compound; space group; system; theory; remark; result
Co₇Cr; Fm3̄m, #225; Va_Co⁰ center (next to 12 Co), Cr-rich environment, 32 atoms per supercell; r²SCAN; -; E_f 2.35 eV
Ag2ClBr; I-42d; (110) surface, 4.2 Å film; HSEsol; -; theoretical direct band gap 3.493 eV
VNaCs₂O₄; P2₁/m, #11; (010) face, 15.3 Å thick film; vdW-DF-cx; doubtful: it includes the strain energy of another functional's geometry; surface energy per unit area 0.53 J/m2
PtVB; Cmcm, #63; (001) face, 5.8 Å thick film; r2SCAN+SOC; -; E_vac − EF 4.33 eV
Pb₃O₄; Pbam, #55; Li_Pb center (site 1 of 2), site fraction 1/12; r²SCAN; -; "unit-cell parameter a 6.480 Å; unit-cell parameter b 10.08 Å; lattice parameter c 3.447 Å; doped-site bond distance d_avg, averaged over the 6 nearest neighbours 2.307 Å; relative variation of the volume per atom -5.621 %"
InBNP; Cm, #8; (010) face, 7.5 Å thick film; HSE06; -; electron affinity 3.74 eV
MgZn2-type EuMg₂; -; (101̄0) face, 16.2 Å thick film; HSE06; -; theoretical E_gap 0.00 eV
Cu₂NiMn; I4/mmm, #139; (100) face, 5.3 Å thick film; r²SCAN; -; "density of states N(E) averaged over approximately EF ± 0.2 eV 0.546 states/eV per atom; degree of spin polarisation around EF -39.17 %; largest atomic spin magnetic moment 4.131 μB"